Calculated properties

Compound & Space group & Case & Method & Curie temperature from the magnetic force theorem [K] \\
\hline
Fe3MnHf2 & P6_3/mmc & transition: Curie & PBE force theorem, Monte Carlo & 654 \\